Simulation summary

Task: estimate the HSE06//r2SCAN+rVV10 result for the reaction H(g) → H(surface) on initially bare InP(110), after adsorbing 8.2 H per nm² (1.47 nm² cell) (remark: r2SCAN+rVV10 missed its lab check on metals).
Answer: ΔEr averaged over coverage from 0 to this value -2.50 eV

Task: estimate the PBEsol result for rutile TiO2 with 1 Y for Ti and 1 Sb for Ti in 8 formula units (lowest arrangement found, stress-free, space group C2/m, the ideal rutile cell's axes a ≤ b, single domain at 0 K and fixed strain) (remark: the same calculation in r2SCAN+rVV10 missed its lab check; functionals disagree on whether it's polar; undoped rutile TiO2 comes out much too soft).
Answer: c-axis large-signal dielectric constant κ for a ±1 MV/cm field swing 151, change in c-axis polarization from 0 to 1 MV/cm 13.26 μC/cm² and ESD at 1 MV/cm along c 5.99 J/cm³

Task: estimate the r2SCAN ΔSCF on r2SCAN+rVV10 geometries result for a surface Cu atom (bonded to 9 Cu, and to Mo of the adsorbate; 0.2 Å below the adsorbate-free surface's top heavy atom) beside the adsorbed product of the step MoCl5 → MoCl4* + Cl* on bare Cu(111) (coverage 1.14 per nm²) (remark: its lab check passed, but had no case like this; the product may have lower forms).
Answer: Cu 2p3/2 binding energy (referenced to the Fermi level, calibrated to one measured line) 932.95 eV, Cu 2p3/2 core-level shift with respect to the substrate line 0.15 eV, initial-state contribution to the Cu 2p3/2 core-level shift relative to the substrate peak 0.21 eV and final-state term of ΔEB(Cu 2p3/2) relative to the substrate peak -0.06 eV

Task: estimate the r2SCAN result for C solute at the (10-12)[1-210] STGB in hcp Ru (solute in interstitial positions, 5.84 per nm² of boundary area).
Answer: smallest distance between an carbon atom and any ruthenium atom 1.99 angstrom, carbon solute charge by Bader partitioning -0.75 e and Δδn (normal expansion, relative to clean GB) 0.30 angstrom

Task: estimate the optB88-vdW//rev-vdW-DF2 result for H2 adsorbed on Ir(111) precovered with 1.9 acac per nm² (1.61 nm² cell, acac: acetylacetonate) (remark: the same calculation in rev-vdW-DF2 missed its lab check on clean surfaces; an adsorbed state may be short-lived; the clean surface's cell may differ in width).
Answer: adsorption energy difference from the bare surface (positive if weaker) -0.07 eV

Task: estimate the HSE06 result for Cu on Si's site in alpha-quartz SiO2 (space group P3221) (remark: this method missed its lab check).
Answer: q_min (lowest stable charge state) -2 e

Task: estimate the optB88-vdW//rev-vdW-DF2 result for CHOH on the (111) surface of rhodium precovered with 3.0 CH2CHCH2 species per nm² (periodic surface cell of 1.01 square nanometres) (remark: the same calculation in rev-vdW-DF2 missed its lab check on clean surfaces).
Answer: formation energy w.r.t. CH4(g) + H2O(g) + H2(g) 1.30 eV and adsorption energy difference from the bare surface (positive if weaker) 0.10 eV

Task: estimate the transition-state theory on rev-vdW-DF2//r2SCAN+rVV10 result for the etch step (*Si)SiF3 + H2O(g) → *SiH + SiF3(OH)(g) (H2O breaking the last Si-Si back bond) on (111) surface of silicon with one H atop every top-layer Si atom (in-plane supercell area: 1.15 nm2) (remark: r2SCAN+rVV10 missed its lab check on barriers).
Answer: lg(r/s⁻¹) per free surface site at 25 °C, starting from the gas at a pressure of 1 Torr -18.4, lg(r/s⁻¹) per free surface site at 250 °C, starting from the gas at a pressure of 1 Torr -9.5, lg(r/s⁻¹) per free surface site at 600 °C, starting from the gas at a pressure of 1 Torr -4.6 and lg(k/s⁻¹) at 25 °C, reactant already adsorbed -11.5

Q: What does RPBE//r2SCAN+rVV10 give for the reaction Mo(CO)3* → Mo(CO)3(g) at the added Mo atom (originally bonded to 4 Mo) on Mo(110) with an adatom (in-plane supercell area: 1.75 nm2) (remark: not checked against measurements; a state may be metastable; a structure isn't fully relaxed)?
A: The desorption energy of the etching product is 4.22 eV.

Task: estimate the rev-vdW-DF2 result for the reaction CO* → C* + O* on Si-terminated CoSi2(111) (remark: the surface itself rearranges; a much lower path may exist).
Answer: C-O separation at the saddle point for the dissociating bond 1.89 angstrom, abs(ν_imag) at the TS, rigid slab 355 1/cm, net adsorbate charge at the transition state from Bader analysis -2.63 e and ZPE correction to Ea,fwd -0.05 eV

Task: estimate the r2SCAN result for a Ga atom (bonded to 4 O; 2.96 Å from the defect) at an O vacancy holding one H (charge -1; as H on metal; the missing O was bonded to 1 Ga and 2 Zn; nearest metals Ga at 1.8 Å, Zn at 2.0 Å, Zn at 2.7 Å, Ga at 3.0 Å and Ga at 3.3 Å) in non-crystalline InGaZnO4 formed by cooling at 3 kelvin per picosecond (remark: not checked against measurements; a learned potential made the glass; metals trap two of the electrons, and in HSE06 such forms are almost never as stable as charge +1; includes a lasting rearrangement of the glass; without the cell's charged background, about 0.2 eV higher per unit of positive charge; with the core hole its sign may differ).
Answer: Ga 1s binding energy shift without final-state effects, relative to the Ga average in the defect-free film -0.44 eV and change in the atom's initial-state Ga 1s binding energy on introducing the defect -0.48 eV

Q: What does scalar-relativistic CCSD(T) give for a free pair of neutral magnesium and vanadium atoms (lowest-energy electronic solution found, vs. two non-interacting atoms) (remark: not checked against measurements; less sure, as one determinant describes the pair poorly)?
A: The interaction energy at a separation of 0.8 Å is 148.6 eV, the interaction energy at a separation of 1.3 Å is 19.12 eV and the interaction energy at a separation of 1.4 Å is 13.44 eV.

Task: estimate the r2SCAN on rescaled PBEsol geometries result for a free-standing 0.8 nm thick (110) film of CoAl (space group Pm-3m) (4 atomic layers, with 8.9 N atoms/nm² adsorbed in an ordered layer on the top face) (remark: this method missed its lab check on elements' work functions).
Answer: work function Φ averaged over both faces 5.21 eV

Q: What does TASK give for O-deficient site (V_O) with added H close to the a-HfO2/a-In3GaZn2O8 interface (2.9 Å deep in a-In3GaZn2O8, measured from interface 1) (remark: one site in one model; shallow levels aren't counted; the passivant doesn't stay bonded at the defect; includes a wider rearrangement of the stack; its depth differs with its charge)?
A: The lowest-formation-energy charge state with the Fermi level at the valence band edge of amorphous In3GaZn2O8 is 3 e and the stable charge state at the CBM of amorphous In3GaZn2O8 is 1 e.

Task: estimate the r2SCAN result for Cl migration by the interstitial mechanism in RuSi (space group Pm-3m) (at the highest saddle for diffusion in three dimensions, Cl next to 4 Si and 2 Ru).
Answer: closest Cl-Si contact 2.07 angstrom, closest Cl-Ru contact 2.09 angstrom, shortest distance from Cl to any Ru site of the undistorted host lattice 1.51 angstrom and chlorine hopping distance 2.06 angstrom

Task: estimate the scalar-relativistic PBE0 result for a free pair of neutral helium and vanadium atoms (lowest-energy electronic solution found, vs. two non-interacting atoms) (remark: not checked against measurements).
Answer: interaction energy at a separation of 1.2 Å 4.905 eV, interaction energy at a separation of 1.3 Å 2.984 eV, interaction energy at a separation of 1.4 Å 1.809 eV, interaction energy at a separation of 1.5 Å 1.106 eV, interaction energy at a separation of 1.6 Å 0.693 eV and interaction energy at a separation of 1.8 Å 0.320 eV